Task: estimate the HSE06 ΔSCF on r2SCAN+rVV10 geometries result for an O atom (in C10H12HfLaO3; bonded to Hf and La; accepting an H bond from O) of the adsorbed product of the step Hf-O-H* + LaCp3 → Hf-O-La(C5H5)2* + CpH (earlier: HfCl4 binds at O-H and loses Cl as HCl, then H2O replaces the grafted group's Cl with OH, releasing HCl (three times)) on α-cristobalite SiO₂(101) with 4.9 Q³ silanols/nm² (adsorbed at a surface density of 0.61 × 10¹⁴ per cm²) (remark: its lab check passed, but had no case like this; the product may have lower forms).
Answer: core-level O 1s binding energy (from the vacuum level of the adsorbate-free surface, calibrated to one measured line) 535.45 eV and core-level O 1s binding-energy shift (relative to the substrate's own line) -2.50 eV